Sr2Mg14Ga3 in R-3m, wavelength: 350, thickness: 10 / DFT (PBEsol) / lowest of the three principal plasma energies 3.42 eV / second-highest principal plasma energy divided by the highest 1 / reflectivity at 350 nm 78 % / plasmonic quality factor −ε1/ε2 at 350 nm 2.17 / lightness in CIE L*a*b* colour space 91 / redness (a*) 0.00
Nb2N3 in P-4m2, no. 115 / DFT (r2SCAN) / lowest of the three principal plasma energies 2.14 eV / solar absorptance of a flat surface 60 % / daylight transmittance at a film thickness of 200 nm 0.0 %
V3Si2 in P4/mbm, no. 127, wavelength: 633, thickness: 10 / DFT (PBEsol) / lowest of the three principal plasma energies 2.69 eV / second-highest principal plasma energy divided by the highest 1 / reflectivity at 633 nm 51 % / plasmonic quality factor −ε1/ε2 at 633 nm 0.00 / lightness in CIE L*a*b* colour space 77 / redness (a*) -1
Na5Bi4 in Immm, no. 71 / r²SCAN+rVV10 / lowest of the three principal plasma energies 2.48 eV / solar absorptance of a flat surface 35 % / plasmonic quality factor −ε1/ε2 at 555 nm 0.72 / reflectivity at 555 nm 63 % / daylight transmittance at a film thickness of 10 nm 46 % / difference in reflectivity between polarization directions at a wavelength of 555 nm 73 points
Lu4SeS4 in I4/m, no. 87 / DFT (r2SCAN) / lowest of the three principal plasma energies 3.37 eV / solar absorptance of a flat surface 54 % / daylight transmittance at a film thickness of 200 nm 13 %
Y2NH2 in P-3m1, no. 164, wavelength: 633, thickness: 10 / DFT (PBE) / lowest of the three principal plasma energies 3.50 eV / reflectivity at 633 nm 26 % / plasmonic quality factor −ε1/ε2 at 633 nm 0.00 / lightness in CIE L*a*b* colour space 56 / redness (a*) 7 / CIE 1976 colour parameter b* -9
LiSnSb in F-43m / DFT (r2SCAN) / lowest of the three principal plasma energies 2.21 eV / solar absorptance of a flat surface 12 % / plasmonic quality factor −ε1/ε2 at 300 nm 3.36 / reflectivity at 300 nm 79 % / daylight transmittance at a film thickness of 10 nm 22 %
LiMg4Au5Ge5 in I-4 / DFT (r2SCAN) / lowest of the three principal plasma energies 5.98 eV / solar absorptance of a flat surface 32 % / plasmonic quality factor −ε1/ε2 at 633 nm 1.82 / reflectivity at 633 nm 76 % / daylight transmittance at a film thickness of 10 nm 63 % / difference in reflectivity between polarization directions at a wavelength of 633 nm 1 points